{"formula": "adlayer of dmpd on Ru(0001)", "case": "1.59 nm² cell, dmpd: 2,4-dimethylpentadienyl", "xc": "RPBE//rev-vdW-DF2", "remark": "not checked against measurements", "average formation energy per adsorbed species at 0.6 per square nanometre, relative to CH₄ and H₂ in the gas phase [eV]": 6.95, "average formation energy per adsorbed species at 1.3 per square nanometre, relative to CH₄ and H₂ in the gas phase [eV]": 7.17, "average formation energy per adsorbed species at 1.9 per square nanometre, relative to CH₄ and H₂ in the gas phase [eV]": 7.31, "average formation energy per adsorbed species at 2.5 per square nanometre, relative to CH₄ and H₂ in the gas phase [eV]": 7.86, "average formation energy per adsorbed species at 3.8 per square nanometre, relative to CH₄ and H₂ in the gas phase [eV]": 8.47}
{"formula": "CN/NiSi(111), Ni/Si-terminated surface", "case": "1.16 nm² cell", "xc": "RPBE//rev-vdW-DF2", "remark": "not checked against measurements; the surface itself rearranges; at best metastable in rev-vdW-DF2", "adlayer formation energy per adsorbate at 13.8 nm⁻², from CH₄(g), NH₃(g) and H₂(g) [eV]": 3.86}
{"formula": "an adlayer of CN on Mo/Si-terminated tetragonal MoSi2(110)", "case": "1.25 nm² cell", "xc": "r2SCAN+rVV10//rev-vdW-DF2", "remark": "not checked against measurements; at best metastable in rev-vdW-DF2", "adlayer formation energy per adsorbate at 8.0 nm⁻², from CH₄(g), NH₃(g) and H₂(g) [eV]": 3.06}
{"formula": "N(CH₃)₂* on Al-terminated θ-CuAl₂(001)", "case": "1.46 nm² cell", "xc": "rev-vdW-DF2", "remark": "not checked against measurements; the surface itself rearranges; may be far too high, as forms that rebuild the surface were set aside", "adlayer formation energy per adsorbate at 6.8 nm⁻², from CH₄(g), NH₃(g) and H₂(g) [eV]": 1.72}
{"formula": "an adlayer of CH3C on Al-terminated Al3Ta(110)", "case": "1.4 nm² cell", "xc": "r2SCAN+rVV10//rev-vdW-DF2", "remark": "not checked against measurements; may be too high, as it was run without spin", "average formation energy per adsorbed species at 0.7 per square nanometre, relative to CH₄ and H₂ in the gas phase [eV]": 2.35, "average formation energy per adsorbed species at 2.9 per square nanometre, relative to CH₄ and H₂ in the gas phase [eV]": 2.34, "average formation energy per adsorbed species at 4.3 per square nanometre, relative to CH₄ and H₂ in the gas phase [eV]": 2.34, "average formation energy per adsorbed species at 5.7 per square nanometre, relative to CH₄ and H₂ in the gas phase [eV]": 2.50}
{"formula": "an adlayer of atomic Al on Ir(111)", "case": "1.03 nm² cell", "xc": "RPBE//rev-vdW-DF2", "remark": "not checked against measurements", "average formation energy per adsorbate with respect to solid Al, 1.0 adsorbates/nm² [eV]": -0.91, "average formation energy per adsorbate with respect to solid Al, 3.9 adsorbates/nm² [eV]": -1.04, "average formation energy per adsorbate with respect to solid Al, 5.8 adsorbates/nm² [eV]": -1.08, "average formation energy per adsorbate with respect to solid Al, 7.8 adsorbates/nm² [eV]": -1.06, "average formation energy per adsorbate with respect to solid Al, 9.7 adsorbates/nm² [eV]": -1.05, "average formation energy per adsorbate with respect to solid Al, 11.6 adsorbates/nm² [eV]": -1.03}
{"formula": "an adlayer of NH2 on Mo(321)", "case": "1.11 nm² cell", "xc": "rev-vdW-DF2", "average formation energy per adsorbed species at 12.6 per square nanometre, relative to NH₃ and H₂ in the gas phase [eV]": -0.91, "average formation energy per adsorbed species at 16.2 per square nanometre, relative to NH₃ and H₂ in the gas phase [eV]": -0.58}
{"formula": "adlayer of CHC on the Si-terminated (110) surface of Mo₃Si", "case": "1.35 nm² cell", "xc": "rev-vdW-DF2", "remark": "not checked against measurements; the surface itself rearranges", "average formation energy per adsorbed species at 7.4 per square nanometre, relative to CH₄ and H₂ in the gas phase [eV]": 2.92, "average formation energy per adsorbed species at 8.1 per square nanometre, relative to CH₄ and H₂ in the gas phase [eV]": 3.05, "average formation energy per adsorbed species at 8.9 per square nanometre, relative to CH₄ and H₂ in the gas phase [eV]": 3.17, "average formation energy per adsorbed species at 11.8 per square nanometre, relative to CH₄ and H₂ in the gas phase [eV]": 3.44}
{"formula": "an adlayer of NH2 on Rh(111)", "case": "1.01 nm² cell", "xc": "r2SCAN+rVV10//rev-vdW-DF2", "remark": "at best metastable in rev-vdW-DF2; the slab's lower magnetic state isn't used", "average formation energy per adsorbed species at 12.9 per square nanometre, relative to NH₃ and H₂ in the gas phase [eV]": 0.09}
{"formula": "adsorbed layer of Si atoms on Co/Si-terminated CoSi(100)", "case": "1.17 nm² cell", "xc": "rev-vdW-DF2", "remark": "not checked against measurements", "average formation energy per adsorbed species at 0.9 per square nanometre, relative to SiH₄ and H₂ in the gas phase [eV]": -0.31, "average formation energy per adsorbed species at 2.6 per square nanometre, relative to SiH₄ and H₂ in the gas phase [eV]": -0.44, "average formation energy per adsorbed species at 12.8 per square nanometre, relative to SiH₄ and H₂ in the gas phase [eV]": -0.42, "average formation energy per adsorbed species at 13.7 per square nanometre, relative to SiH₄ and H₂ in the gas phase [eV]": -0.40, "average formation energy per adsorbed species at 15.4 per square nanometre, relative to SiH₄ and H₂ in the gas phase [eV]": -0.34}
{"formula": "an adlayer of SiF on Si-terminated tetragonal WSi2(112)", "case": "1.24 nm² cell", "xc": "rev-vdW-DF2", "remark": "not checked against measurements", "adlayer formation energy per adsorbate at 0.8 nm⁻², from HF(g), SiH₄(g) and H₂(g) [eV]": -1.28, "adlayer formation energy per adsorbate at 9.6 nm⁻², from HF(g), SiH₄(g) and H₂(g) [eV]": -1.38, "adlayer formation energy per adsorbate at 10.5 nm⁻², from HF(g), SiH₄(g) and H₂(g) [eV]": -1.29}
{"formula": "adlayer of CuCp on Cu(111)", "case": "0.9 nm² cell", "xc": "optB88-vdW//rev-vdW-DF2", "remark": "not checked against measurements; lies above a mixture of thinner and denser layers in rev-vdW-DF2", "mean formation energy per adsorbate at 2.2 per nm², against Cu(s), CH₄(g) and H₂(g) [eV]": 5.68}
{"formula": "adlayer of CH₃O on the Si-terminated (111) surface of CoSi₂", "case": "1.12 nm² cell", "xc": "rev-vdW-DF2", "remark": "not checked against measurements; the surface itself rearranges; at best metastable in rev-vdW-DF2; may be far too high, as forms that rebuild the surface were set aside", "adlayer formation energy per adsorbate at 13.5 nm⁻², from CH₄(g), H₂O(g) and H₂(g) [eV]": 1.16}
{"formula": "an adlayer of CN on Si-terminated TaSi2(10-12)", "case": "1.53 nm² cell", "xc": "r2SCAN+rVV10//rev-vdW-DF2", "remark": "not checked against measurements; the surface itself rearranges", "adlayer formation energy per adsorbate at 5.2 nm⁻², from CH₄(g), NH₃(g) and H₂(g) [eV]": 2.42}
{"formula": "an adlayer of CN on Si-terminated TiSi(210) (axes b < c < a)", "case": "0.97 nm² cell", "xc": "RPBE//rev-vdW-DF2", "remark": "not checked against measurements", "adlayer formation energy per adsorbate at 1.0 nm⁻², from CH₄(g), NH₃(g) and H₂(g) [eV]": 2.68, "adlayer formation energy per adsorbate at 2.1 nm⁻², from CH₄(g), NH₃(g) and H₂(g) [eV]": 2.75, "adlayer formation energy per adsorbate at 3.1 nm⁻², from CH₄(g), NH₃(g) and H₂(g) [eV]": 2.85, "adlayer formation energy per adsorbate at 4.1 nm⁻², from CH₄(g), NH₃(g) and H₂(g) [eV]": 2.83, "adlayer formation energy per adsorbate at 6.2 nm⁻², from CH₄(g), NH₃(g) and H₂(g) [eV]": 3.04, "adlayer formation energy per adsorbate at 8.2 nm⁻², from CH₄(g), NH₃(g) and H₂(g) [eV]": 3.20}
{"formula": "F adatom layer on CoAl(110) terminated by both Al and Co atoms", "case": "0.91 nm² cell", "xc": "RPBE//rev-vdW-DF2", "remark": "not checked against measurements; the surface itself rearranges; may include the slab's own magnetism; the program warned about an electronic state", "mean reaction energy per adsorbate for forming the adlayer from F₂(g), at 13.2 nm⁻² [eV]": -3.26}
{"formula": "adlayer of atomic I on Ru/Si-terminated CsCl-type RuSi(110)", "case": "0.97 nm² cell", "xc": "r2SCAN+rVV10//rev-vdW-DF2", "remark": "not checked against measurements", "mean reaction energy per adsorbate for forming the adlayer from I2(g), at 1.0 nm⁻² [eV]": -1.74, "mean reaction energy per adsorbate for forming the adlayer from I2(g), at 2.1 nm⁻² [eV]": -1.76, "mean reaction energy per adsorbate for forming the adlayer from I2(g), at 3.1 nm⁻² [eV]": -1.77, "mean reaction energy per adsorbate for forming the adlayer from I2(g), at 4.1 nm⁻² [eV]": -1.80, "mean reaction energy per adsorbate for forming the adlayer from I2(g), at 5.1 nm⁻² [eV]": -1.60, "mean reaction energy per adsorbate for forming the adlayer from I2(g), at 6.2 nm⁻² [eV]": -1.48}
{"formula": "layer of Br(ads) on Si-terminated C49-TiSi₂(021) (axis convention a < c < b)", "case": "1.36 nm² cell", "xc": "r2SCAN+rVV10//rev-vdW-DF2", "remark": "not checked against measurements", "mean reaction energy per adsorbate for forming the adlayer from Br₂(g), at 0.7 nm⁻² [eV]": -2.23, "mean reaction energy per adsorbate for forming the adlayer from Br₂(g), at 3.7 nm⁻² [eV]": -2.16, "mean reaction energy per adsorbate for forming the adlayer from Br₂(g), at 5.2 nm⁻² [eV]": -2.09, "mean reaction energy per adsorbate for forming the adlayer from Br₂(g), at 7.4 nm⁻² [eV]": -1.96}
{"formula": "an adlayer of N(CH3)2 on N-terminated ε-TaN(10-11)", "case": "1.12 nm² cell", "xc": "rev-vdW-DF2", "remark": "not checked against measurements", "adlayer formation energy per adsorbate at 0.9 nm⁻², from CH₄(g), NH₃(g) and H₂(g) [eV]": 0.05, "adlayer formation energy per adsorbate at 1.8 nm⁻², from CH₄(g), NH₃(g) and H₂(g) [eV]": 0.04, "adlayer formation energy per adsorbate at 2.7 nm⁻², from CH₄(g), NH₃(g) and H₂(g) [eV]": 0.06, "adlayer formation energy per adsorbate at 3.6 nm⁻², from CH₄(g), NH₃(g) and H₂(g) [eV]": 0.05, "adlayer formation energy per adsorbate at 4.5 nm⁻², from CH₄(g), NH₃(g) and H₂(g) [eV]": 0.27, "adlayer formation energy per adsorbate at 5.4 nm⁻², from CH₄(g), NH₃(g) and H₂(g) [eV]": 0.63}